Q: What does HSE06 give for a pair made of an oxygen substitutional and an aluminum substitutional in carbon (Fd-3m) (most stable configuration of each charge state)?
A: The relaxation volume (charge 0) is 11.6 Å³, the slope of the formation energy with tensile biaxial strain in the (001) plane (charge 0, minimum over orientations) is -660 meV/%, the slope of the formation energy with tensile biaxial strain in the (001) plane (charge 0, maximum over orientations) is -471 meV/%, the slope of the formation energy with tensile strain under uniaxial stress along [110] (charge 0, minimum over orientations) is -423 meV/% and the slope of the formation energy with tensile strain under uniaxial stress along [110] (charge 0, maximum over orientations) is -226 meV/%.

Task: estimate the PBEsol result for interstitial Al in zinc-blende InP (F-43m) (in the lowest form on its migration path) (remark: the same calculation in r2SCAN missed its lab check).
Answer: relaxation volume (charge +3, Fermi level at the valence band top) 24.5 Å³ and relaxation volume (charge +3, Fermi level at the conduction band bottom) 63.1 Å³

Task: estimate the DD-r²SCAN result for yttrium at the zirconium position in ordered Hf0.5Zr0.5O2 (Pc) (ordered phase of the alloy, minimum-energy defect configuration at each q) (remark: not checked against measurements).
Answer: relaxation volume (charge -1, Fermi level at the valence band top) 6.6 Å³, relaxation volume (charge -1, Fermi level at the conduction band bottom) 4.5 Å³, slope of the formation energy with tensile biaxial strain in the (001) plane (charge -1, Fermi level at the valence band top) -117 meV/% and slope of the formation energy with tensile strain under uniaxial stress along [100] (charge -1, Fermi level at the valence band top) -7 meV/%

Task: estimate the HSE06 result for interstitial iridium in beta-silicon nitride (most stable configuration of each charge state) (remark: not checked against measurements).
Answer: relaxation volume (charge 0) 4.4 Å³

Q: What does r2SCAN give for interstitial C next to interstitial F in diamond cubic Si (Fd-3m) (in its lowest form at each charge)?
A: The relaxation volume (charge 0) is 16.0 Å³, the slope of the formation energy with tensile biaxial strain in the (001) plane (charge 0, minimum over orientations) is -196 meV/%, the slope of the formation energy with tensile biaxial strain in the (001) plane (charge 0, maximum over orientations) is 26 meV/%, the slope of the formation energy with tensile strain under uniaxial stress along [110] (charge 0, minimum over orientations) is -116 meV/% and the slope of the formation energy with tensile strain under uniaxial stress along [110] (charge 0, maximum over orientations) is 53 meV/%.

Q: What does DD-r²SCAN give for interstitial fluorine in cubic indium oxide (most stable configuration of each charge state) (remark: not checked against measurements)?
A: The relaxation volume (charge -1, Fermi level at the valence band top) is 6.4 Å³, the relaxation volume (charge -1, Fermi level at the conduction band bottom) is 0.7 Å³, the slope of the formation energy with tensile biaxial strain in the (001) plane (charge -1, Fermi level at the valence band top) is -74 meV/%, the slope of the formation energy with tensile strain under uniaxial stress along [110] (charge -1, Fermi level at the valence band top, minimum over orientations) is -44 meV/% and the slope of the formation energy with tensile strain under uniaxial stress along [110] (charge -1, Fermi level at the valence band top, maximum over orientations) is -7 meV/%.

Task: estimate the HSE06 result for a pair made of nitrogen at the oxygen position and magnesium at the titanium position in anatase titanium dioxide (most stable configuration of each charge state) (remark: not checked against measurements).
Answer: relaxation volume (charge 0) 12.4 Å³

Task: estimate the r2SCAN result for interstitial phosphorus in titanium disilicide (Fddd) (another low site, P takes a site of Si and pushes that atom out, P next to 5 Si and 5 Ti, host Si displaced off the lattice sites, 0.21 Å from the nearest ideal Si site) (remark: rough, from a coarse k-mesh).
Answer: relaxation volume 16.3 Å³

Task: estimate the r2SCAN result for sulfur diffusing interstitially in titanium aluminide (P4/mmm) (highest-lying saddle configuration for diffusion in 3D, sulfur neighboured by 3 Al and 3 Ti, host aluminum dislodged from lattice sites) (remark: run without spin, though r2SCAN would give the crystal moments; rough, from a coarse k-mesh).
Answer: relaxation volume 21.8 Å³

Q: What does DD-r²SCAN give for a pair made of interstitial hydrogen and zirconium at the aluminum position in w-aluminum nitride (most stable configuration of each charge state) (remark: not checked against measurements)?
A: The relaxation volume (charge -1, Fermi level at the valence band top) is 13.4 Å³, the relaxation volume (charge -1, Fermi level at the conduction band bottom) is 6.4 Å³, the slope of the formation energy with tensile biaxial strain in the (001) plane (charge -1, Fermi level at the valence band top) is -444 meV/%, the slope of the formation energy with tensile strain under uniaxial stress along [100] (charge -1, Fermi level at the valence band top, minimum over orientations) is -165 meV/% and the slope of the formation energy with tensile strain under uniaxial stress along [100] (charge -1, Fermi level at the valence band top, maximum over orientations) is -144 meV/%.

Task: estimate the r2SCAN result for tungsten at the indium position in IGZO (P2/m) (ordered cation arrangement, most stable geometry at each charge q) (remark: not checked against measurements).
Answer: relaxation volume (charge +1, Fermi level at the valence band top) -0.2 Å³ and relaxation volume (charge +1, Fermi level at the conduction band bottom) 2.9 Å³

Q: What does r²SCAN (VASP) give for As on P's site at the antiphase boundary on (110) in gallium phosphide (F-43m) (after shear displacement parallel to the boundary plane, starting from the ideal structure, defect charge q = 0)?
A: The relaxation volume (far from the fault) is 4.4 Å³.

Task: estimate the r2SCAN result for interstitial copper in rutile tin dioxide (at the energy minimum of the migration path) (remark: not checked against measurements).
Answer: relaxation volume (charge +2, Fermi level at the valence band top) 8.6 Å³ and relaxation volume (charge +2, Fermi level at the conduction band bottom) 25.8 Å³

Q: What does r2SCAN give for Nb on Si's site in 3C-SiC (F-43m) (in its lowest form at each charge) (remark: not checked against measurements)?
A: The relaxation volume (charge +1, Fermi level at the valence band top) is 7.4 Å³, the relaxation volume (charge +1, Fermi level at the conduction band bottom) is 7.0 Å³, the slope of the formation energy with tensile biaxial strain in the (001) plane (charge +1, Fermi level at the valence band top) is -142 meV/% and the slope of the formation energy with tensile strain under uniaxial stress along [110] (charge +1, Fermi level at the valence band top) is -75 meV/%.

Q: What does HSE06 give for yttrium at the silicon position in zinc blende Si0.5Ge0.5 (F-43m) (ordered phase of the alloy, minimum-energy defect configuration at each q) (remark: not checked against measurements)?
A: The relaxation volume (charge 0) is 16.5 Å³, the slope of the formation energy with tensile biaxial strain in the (001) plane (charge 0) is -114 meV/%, the slope of the formation energy with tensile strain under uniaxial stress along [110] (charge 0, minimum over orientations) is -57 meV/% and the slope of the formation energy with tensile strain under uniaxial stress along [110] (charge 0, maximum over orientations) is -52 meV/%.

Task: estimate the DD-r²SCAN result for interstitial platinum in alpha-alumina (most stable configuration of each charge state) (remark: not checked against measurements).
Answer: relaxation volume (charge +2, Fermi level at the valence band top) 20.2 Å³, relaxation volume (charge +2, Fermi level at the conduction band bottom) 36.3 Å³, slope of the formation energy with tensile biaxial strain in the (001) plane (charge +2, Fermi level at the valence band top) -255 meV/%, slope of the formation energy with tensile strain under uniaxial stress along [100] (charge +2, Fermi level at the valence band top, minimum over orientations) -153 meV/% and slope of the formation energy with tensile strain under uniaxial stress along [100] (charge +2, Fermi level at the valence band top, maximum over orientations) -46 meV/%

Q: What does r2SCAN give for interstitial hydrogen in nickel monosilicide (Pnma) (ground-state configuration, H adjacent to 3 Ni and 2 Si) (remark: rough, from a coarse k-mesh)?
A: The relaxation volume is 3.0 Å³.

Q: What does r2SCAN give for Y on Rh's site in Rh (Fm-3m)?
A: The relaxation volume (216-site supercell) is 10.0 Å³, the distance from the defect atom to the nearest Rh atom is 2.76 Å and the Bader charge of the Y defect atom is 1.59 e.

Q: What does r2SCAN give for interstitial B in Ir (Fm-3m) (most stable site, B next to 6 Ir) (remark: rough, from a coarse k-mesh)?
A: The relaxation volume is 9.2 Å³.

Task: estimate the HSE06 result for N on O's site next to interstitial F in alpha-quartz SiO2 (P3221) (in its lowest form at each charge) (remark: not checked against measurements).
Answer: relaxation volume (charge 0) 12.0 Å³, slope of the formation energy with tensile biaxial strain in the (001) plane (charge 0) -48 meV/%, slope of the formation energy with tensile strain under uniaxial stress along [100] (charge 0, minimum over orientations) -36 meV/% and slope of the formation energy with tensile strain under uniaxial stress along [100] (charge 0, maximum over orientations) -4 meV/%

Task: estimate the r2SCAN result for antisite silicon on the nickel sublattice in dinickel silicide (Pnma) (Wyckoff 4c site of Ni, shortest interatomic distance 2.32 Å (to Si)).
Answer: relaxation volume (192-site supercell) 3.1 Å³, distance from the defect atom to the nearest Ni atom 2.31 Å, displacement of the Si defect atom from the center of its site 0.27 Å and Bader charge of the Si defect atom 0.33 e

Task: estimate the RPBE result for a platinum substitutional in fcc nickel (remark: this method missed its lab check).
Answer: relaxation volume 5.7 Å³, slope of the formation energy with tensile biaxial strain in the (111) plane -91 meV/% and slope of the formation energy with tensile strain under uniaxial stress along [100] -18 meV/%

Q: What does HSE06 give for interstitial lithium in disilicon dinitride oxide (Cmc21) (at the energy minimum of the migration path) (remark: not checked against measurements)?
A: The relaxation volume (charge +1, Fermi level at the valence band top) is -6.9 Å³ and the relaxation volume (charge +1, Fermi level at the conduction band bottom) is 2.4 Å³.

Q: What does r2SCAN give for F trapped at a vacancy in copper (Fm-3m) (F in 12-fold Cu coordination) (remark: rough, from a coarse k-mesh)?
A: The relaxation volume is 1.5 Å³.

Task: estimate the r2SCAN result for interstitial nitrogen in zirconium monosilicide (Cmcm) (remark: another form has nearly the same energy).
Answer: relaxation volume (192-site supercell) 8.2 Å³, distance from the defect atom to the nearest Zr atom 2.11 Å and Bader charge of the N defect atom -1.66 e

Q: What does r2SCAN give for Nb on Al's site in Al (Fm-3m)?
A: The relaxation volume (216-site supercell) is 2.8 Å³ and the distance from the defect atom to the nearest Al atom is 2.81 Å.

Q: What does r2SCAN give for interstitial fluorine in tungsten mononitride (Pm-3m) (minimum-energy configuration, F_N plus kicked-out N, F coordination 4 W + 1 N, off-lattice host N) (remark: rough, from a coarse k-mesh)?
A: The relaxation volume is 7.1 Å³.

Task: estimate the HSE06 result for a pair made of interstitial hydrogen and fluorine at the oxygen position in wurtzite beryllium oxide (P63mc) (most stable configuration of each charge state) (remark: the pair may not be bound; not checked against measurements).
Answer: relaxation volume (charge +2, Fermi level at the valence band top) 7.6 Å³, relaxation volume (charge +2, Fermi level at the conduction band bottom) 23.6 Å³, slope of the formation energy with tensile biaxial strain in the (001) plane (charge +2, Fermi level at the valence band top) -42 meV/%, slope of the formation energy with tensile strain under uniaxial stress along [100] (charge +2, Fermi level at the valence band top, minimum over orientations) -28 meV/% and slope of the formation energy with tensile strain under uniaxial stress along [100] (charge +2, Fermi level at the valence band top, maximum over orientations) -9 meV/%

Q: What does HSEsol give for a pair made of a vacant oxygen site and copper at the zinc position in wurtzite zinc oxide (P63mc) (most stable configuration of each charge state) (remark: not checked against measurements)?
A: The relaxation volume (charge +2, Fermi level at the valence band top) is 12.9 Å³, the relaxation volume (charge +2, Fermi level at the conduction band bottom) is 17.6 Å³, the slope of the formation energy with tensile biaxial strain in the (001) plane (charge +2, Fermi level at the valence band top) is -213 meV/%, the slope of the formation energy with tensile strain under uniaxial stress along [100] (charge +2, Fermi level at the valence band top, minimum over orientations) is -72 meV/% and the slope of the formation energy with tensile strain under uniaxial stress along [100] (charge +2, Fermi level at the valence band top, maximum over orientations) is -52 meV/%.

Q: What does PBEsol give for a pair made of a vacant silicon site and phosphorus at the silicon position in fluorite-type nickel disilicide (at the energy minimum of the migration path) (remark: not checked against measurements)?
A: The relaxation volume is -9.3 Å³.

Task: estimate the r2SCAN result for a nickel-vacancy complex in hcp ruthenium (at the energy minimum of the migration path) (remark: a rival form or path lies close; the same calculation in PBEsol missed its lab check).
Answer: relaxation volume -6.3 Å³

Task: estimate the r2SCAN result for a pair made of a vacant gallium site and indium at the gallium position in monoclinic gallium oxide (most stable configuration of each charge state) (remark: not checked against measurements).
Answer: relaxation volume (charge -1, Fermi level at the valence band top) 5.7 Å³ and relaxation volume (charge -1, Fermi level at the conduction band bottom) -1.6 Å³